DFT results

1. 4H-SiC, B–C complex (B<sub>C</sub>–C<sub>i</sub>), 4H polytype, charge -1, on the C site with 4 Si at 1.89 Å: r2SCAN net Bader charge of one carbon atom located 0.7 Å from the centre of the defect -2.73 e, 2-atom average of the Si net atomic charge (Bader) at 2.0 Å from the defect center 2.74 e, net Bader charge of one silicon atom located 2.1 Å from the centre of the defect 2.61 e, net Bader charge of one silicon atom located 2.4 Å from the centre of the defect 2.62 e, net Bader charge of one silicon atom located 2.5 Å from the centre of the defect 2.71 e, net Bader charge of one carbon atom located 2.9 Å from the centre of the defect -2.72 e
2. a-SiCN:H with 21 at.% H (modeled as Si<sub>46</sub>N<sub>32</sub>C<sub>26</sub>H<sub>28</sub>), reaction Si-C + H2O → Si-OH + H-C of one molecule with one Si-C bond, mean over 3 typical bonds: r2SCAN+rVV10 (remark: barely checked against measurements; the glass is a bond-switching model; this glass's gap and easiest reactions may be those of defects; probably about 0.2 eV too low, to judge by coupled cluster on molecules; many such bonds gave no path; at some sites it includes the molecule's move from another atom, where it may react more easily) E<sub>TS</sub> − E(lowest state of the molecule beside the bond) 1.44 eV